{"formula": "isolated Cr adatom on Co(0001) at an A step (square microfacet)", "xc": "RPBE", "remark": "functionals disagree on its spin", "nearest-neighbor Co distance at the step foot [angstrom]": 2.50, "QTAIM charge at the foot of the step [e]": 0.53, "absolute Hirshfeld spin magnetic moment at the base of the step [μB]": 3.86}
{"formula": "Ge,Sn-codoped polar orthorhombic ZrO2 (Pca2₁) with 6.25% Ge and 6.25% Sn on the cation sites", "case": "at zero stress, one Zr28Ge2Sn2O64 SQS realization, spatially uniform switching, roles of polar and spacer layers exchanged", "xc": "DFT-LDA", "remark": "the same calculation in r2SCAN+rVV10 missed its lab check; real films switch at far lower fields", "intrinsic Ec from the steepest slope of the path (forward) [MV/cm]": 4.5, "backward-switching intrinsic Ec, from the steepest gradient of the energy–polarization path [MV/cm]": 6.0}
{"formula": "clean C54 TiSi2(001) surface", "case": "surface Si atom (bonded to 4 Ti and 2 Si, and to Sn of the adsorbate; level with the adsorbate-free surface's top heavy atom) beside intact adsorbed Sn(NMe2)4, adsorbate coverage of 0.64 per nm²", "xc": "r2SCAN ΔSCF on r2SCAN+rVV10 geometries", "remark": "its lab check passed, but had no case like this; the thin slab distorts; the surface is metastable, as it has a lower form; partly dissociated, with a bond stretched by over 18%; at best metastable, as a reacted form is lower", "Si 2p3/2 core-level binding energy (CLBE, Fermi-level reference, aligned to one measured peak) [eV]": 99.11, "XPS chemical shift of Si 2p3/2 from the substrate component [eV]": 0.14, "Si 2p3/2 BE shift from the substrate line (initial-state part only) [eV]": 0.33, "core-hole screening contribution to the Si 2p3/2 BE shift relative to the substrate signal [eV]": -0.19}
{"formula": "a free-standing (101) film of 6 cation layers cut from tetragonal (P42/nmc) ZrO2", "case": "indexed on a 3.6 × 3.6 × 5.2 Å cell, bare, doped with 2 Sc for Zr and 1 O vacancy per 45 Å² cell, dopants in the middle layers", "xc": "r2SCAN+rVV10", "remark": "not checked against measurements; the doped film is only metastable; the k-mesh can miss a band edge", "ionization energy of the surface with the higher vacuum level [eV]": 7.15, "surface ionization potential on the side where the vacuum level lies lower [eV]": 6.79, "depth of the conduction band minimum below the higher of the two surface vacuum levels [eV]": 2.98, "E_vac − E_CBM on the side where the vacuum level is lower [eV]": 2.61, "calculated bandgap (counting any surface states) [eV]": 4.2}
{"formula": "wurtzite GaN", "sg": "P63mc", "case": "Sc on Ga's site next to a vacancy of Ga, charge 0, spin 3/2, about Cs symmetry, nucleus: Ga with 4 N at 1.93 to 1.95 Å, 3.89 Å from the atom with the most spin", "xc": "HSE06 hybrid DFT", "⁶⁹Ga quadrupole coupling constant [MHz]": 9.96, "ηQ": 0.24, "Voronoi spin population of the atom [electrons]": -0.002, "Ns↑ − Ns↓ in the atom's PAW sphere [electrons]": -0.005, "l = 1 component of the spin population in the atom's PAW sphere [electrons]": -0.009, "d-orbital spin population in the atom's PAW sphere [electrons]": 0.010}
{"formula": "O_i in low-density a-InGaZnO4 (ρ = 4.75 g/cm³)", "case": "charge -2, as an oxide ion, with O bonded to Ga at 1.93 Å, Zn at 1.99 Å, Zn at 2.14 Å, In at 2.26 Å", "xc": "r2SCAN meta-GGA", "remark": "a learned potential made the glass", "highest harmonic wavenumber of the defect with the host atoms frozen [cm-1]": 522, "Bader charge on that O atom [e]": -1.30}
{"formula": "a free-standing (-101) film of 8 cation layers cut from monoclinic (P21/c) Hf0.5Zr0.5O2", "case": "Hf and Zr in alternate planes, with 5 H2O taken up on each face per 35 Å² cell", "xc": "r2SCAN+rVV10", "remark": "not checked against measurements; some molecules are loosely bound and turn easily; sensitive to the arrangement of H; the k-mesh can miss a band edge", "E_vac − E_CBM averaged over both faces [eV]": 1.65}
{"formula": "a Ga vacancy near the interface of Al2SiO5 on GaN(0001)", "case": "0.8 Å into the GaN from interface 1, the Ga face, (0001), of GaN against Al2SiO5, at a site bonded to 3 N + 1 O", "xc": "HSE06 hybrid DFT", "remark": "one site in one model; the defect moves or rebonds away from this site; includes a wider rearrangement of the stack; not converged with the cell's size; this method missed its lab check", "energy of the +4/+3 transition level relative to the valence-band edge of GaN [eV]": 0.08, "trap depth below the GaN conduction band edge, +4/+3 transition [eV]": 3.13, "thermodynamic transition level ε(+4/+3) relative to the valence band maximum of amorphous Al2SiO5 [eV]": 0.86, "EC − Et (+4/+3, a-Al2SiO5) [eV]": 4.85, "energy of the +3/+1 transition level relative to the valence-band edge of GaN [eV]": 1.36, "trap depth below the GaN conduction band edge, +3/+1 transition [eV]": 1.85}
{"formula": "surface reaction MoO2F2_ads → MoOF2_ads + O_ads on Mo(110) with 14.3 × 10¹⁴ cm⁻² of preadsorbed Al", "case": "slab area 1.12 × 10⁻¹⁴ cm² per cell", "xc": "r2SCAN+rVV10//rev-vdW-DF2", "remark": "the same calculation in rev-vdW-DF2 missed its lab check on clean surfaces' barriers", "transition-state energy relative to the gas-phase reactant [eV]": -3.37}
{"formula": "anatase TiO2", "sg": "I4_1/amd", "case": "Ag interstitial migration, path: the lowest for long-range travel, charge +2", "xc": "HSE06 hybrid DFT", "remark": "the supercell may bias an open shell's anisotropy; not checked against measurements", "dE_m/dε for in-plane biaxial strain, (001) plane (ε > 0 in tension) [meV/%]": 38, "lowest (signed) strain coefficient of the migration energy among orientations, under uniaxial tension along [100] [meV/%]": -102, "largest (most positive) strain coefficient of the migration energy among orientations, under uniaxial tension along [100] [meV/%]": 132}
{"formula": "NH2/NH-terminated β-Si3N4(10-10) (4.5 NH2/nm², 4.5 NH/nm²)", "case": "etch step (*N)2SiF2 + HF(g) → (*N)SiF3 + *NH (HF breaking the Si-N back bond, with a neighbouring group of the surface as the proton's relay; once the site has reacted with 1 HF), simulation box with 1.32 nm² in-plane area", "xc": "HSE06-D3(BJ)//r2SCAN+rVV10", "calculated thin-slab bandgap (before the etch step, surface states included) [eV]": 4.73, "energy of the highest occupied state of the initial slab, referenced to vacuum [eV]": -5.59, "E_LUMO − E_vac of the slab before reaction [eV]": -0.86, "calculated post-reaction thin-slab bandgap (products adsorbed, surface states included) [eV]": 4.57}
{"formula": "amorphous In-Ga-Zn oxide (In:Ga:Zn = 4:2:3)", "case": "O atom (bonded to 2 In, 1 Ga and 1 Zn; 3.65 Å from the defect) at an O vacancy holding one H (charge -1; as H on metal; the missing O was bonded to 1 In, 1 Ga and 2 Zn; nearest metals Zn at 1.6 Å, Ga at 1.7 Å, Zn at 2.0 Å, In at 2.6 Å and Zn at 3.2 Å)", "xc": "r2SCAN meta-GGA", "remark": "such values missed their lab check; a learned potential made the glass; it may ionize in a larger cell; metals trap two of the electrons, and in HSE06 such forms are almost never as stable as charge +1", "electric quadrupole coupling constant C_Q of the O-17 nucleus [MHz]": -2.62, "asymmetry parameter η of the electric field gradient tensor": 0.80}
{"formula": "CH3CH2OH(ads) → CH3CHOH(ads) + H(ads) on Rh(111) with 1.3 nm⁻² of preadsorbed hexafluoroacetylacetonate", "case": "1.57 nm² cell, hfac: hexafluoroacetylacetonate", "xc": "rev-vdW-DF2", "remark": "this method missed its lab check on clean surfaces' barriers; the clean surface's cell may differ in width", "change in transition-state energy from the clean surface, with both energies relative to the gas [eV]": -0.34}
{"formula": "4H-SiC", "case": "P substitutional on Si next to a S substitutional on C, 4H polytype, charge +1, on the Si site with 4 C at 1.88 to 1.89 Å and the C site with 4 Si at 1.88 to 1.90 Å, atom: S with 3 Si at 2.14 to 2.15 Å and 1 P at 2.63 Å, part of the defect", "xc": "r2SCAN meta-GGA", "net Bader charge on S in the ground state [e]": -1.49}
{"formula": "diamond cubic Si", "sg": "Fd-3m", "case": "Pt on Si's site next to S on Si's site, charge +1, spin 1/2, about C1 symmetry", "xc": "HSE06 hybrid DFT", "integrated spin density summed over all Pt sites [electrons]": 0.25, "integrated spin density summed over all S sites [electrons]": 0.02, "integrated spin density summed over all Si sites [electrons]": 0.73}
{"formula": "rock salt MgO", "case": "B substitutional on Mg next to a Ti substitutional on Mg, charge +1, spin 1, about C1 symmetry, nucleus: Ti with 6 O at 2.08 to 2.25 Å, part of the defect and with the most spin", "xc": "DD-PBE0 on HSE06 geometries", "remark": "not checked against measurements", "nuclear quadrupole coupling constant CQ of ⁴⁷Ti [MHz]": -22.6}
{"formula": "amorphous HfO2 with 6.7 OH per nm²", "case": "S atom (in a molecule with no bond to the surface; bonded to 2 C) of intact adsorbed thiophene, coverage 0.84 per nm²", "xc": "r2SCAN+rVV10", "remark": "one small patch, and a learned potential made the glass", "bond length d(S-C) [angstrom]": 1.71, "vertical distance above the highest heavy atom of the adsorbate-free surface [angstrom]": -1.0}
{"formula": "CH2 adsorbed on Ru(0001) precovered with 2.9 tmm per nm²", "case": "1.02 nm² cell, tmm: trimethylenemethane", "xc": "r2SCAN+rVV10//rev-vdW-DF2", "remark": "the same calculation in rev-vdW-DF2 missed its lab check on clean surfaces", "formation energy referenced to gas-phase CH4 and H2 [eV]": 0.80, "change in E_ads with respect to the pristine surface (positive = less strongly bound) [eV]": 0.43}
{"formula": "amorphous Ga-Zn mixed oxide with a molar Ga-to-Zn ratio of 1:1", "case": "O atom (bonded to 3 Ga and 1 Zn; 2.51 Å from the defect) at an O vacancy (charge 0; the missing O was bonded to 1 Ga and 3 Zn; nearest metals Zn at 1.6 Å, Zn at 1.6 Å, Zn at 1.9 Å, Ga at 2.2 Å and Ga at 3.2 Å)", "xc": "HSE06 on r2SCAN geometries", "remark": "such values missed their lab check; a learned potential made the glass", "electric quadrupole coupling constant C_Q of the O-17 nucleus [MHz]": 3.12}
{"formula": "Ga7AlAs8", "sg": "F-43m", "case": "Ni on Ga's site, an ordered alloy, on the 4a site with 4 As neighbours at a mean 2.46 Å, with the pure elements as reservoirs", "xc": "rev-vdW-DF2 with HSE06 band edges", "remark": "not checked against measurements", "defect formation enthalpy with the Fermi energy at midgap [eV]": 1.40, "most stable charge state with the Fermi level at midgap [e]": -1}
{"formula": "bare a-Al2O3", "case": "etch step *AlCl + HCl(g) → *AlCl-Cl + H (on 1 Cl) (HCl splitting its H-Cl bond; once the site has reacted with 1 HCl), Al site with starting neighbours O 1.71 Å, O 1.79 Å, O 1.82 Å, Cl 2.11 Å, cell area 1.11 nm²", "xc": "r2SCAN+rVV10", "remark": "not checked against measurements; one patch of a glass that a learned potential made; other bonds change too", "reaction energy of the same dissociation, from separated reactants to the lowest product found (bonding may differ from the equation) [eV]": -0.98}
{"formula": "single Zr adatom on the clean (0001) surface of α-quartz SiO2, reconstructed into siloxane bridges", "xc": "transition-state theory on HSE06//r2SCAN+rVV10 with r2SCAN+rVV10's prefactor", "remark": "the same calculation in r2SCAN+rVV10 missed its lab check on barriers; only a scale, as the barrier is under 3 kT", "per-path rate constant for hopping in the direction with the second-lowest barrier at 25 °C [s⁻¹]": 5.7e+11, "per-path rate constant for hopping in the direction with the second-lowest barrier at 100 °C [s⁻¹]": 7.9e+11, "per-path rate constant for hopping in the direction with the second-lowest barrier at 250 °C [s⁻¹]": 1.2e+12, "per-path rate constant for hopping in the direction with the second-lowest barrier at 400 °C [s⁻¹]": 1.4e+12}
{"formula": "am-Ta2O5 with a surface OH concentration of 4.7 per nm²", "case": "surface O atom (bonded to Ta, and to Si of the adsorbate; accepting an H bond from O; 1.1 Å below the adsorbate-free surface's top heavy atom) beside reacted SiH2Cl2 (split into ClH2Si (on O) and Cl (on Ta)), adsorbate coverage of 0.79 per nm²", "xc": "HSE06 ΔSCF on r2SCAN+rVV10 geometries", "remark": "its lab check passed, but had no case like this; one small patch, and a learned potential made the glass; the surface is metastable, as it has a lower form; other products may be lower", "O 1s binding energy (referenced to the vacuum level of the adsorbate-free surface, calibrated to one measured line) [eV]": 535.75, "XPS chemical shift of O 1s from the substrate component [eV]": 0.44}
{"formula": "N2H4* + F* → NH2NH* + HF* over Ir(211) at an F precoverage of 12.8 per nm²", "case": "slab area 1.09 × 10⁻¹⁴ cm² per cell", "xc": "harmonic transition-state theory on rev-vdW-DF2", "remark": "this method missed its lab check on clean surfaces' barriers; the layer rearranges into a higher form than its reference, and a lower one may exist; an adsorbed state may be short-lived", "common logarithm of the rate constant of the back reaction in s⁻¹ per site, at 300 °C and unit coverages": 6.0}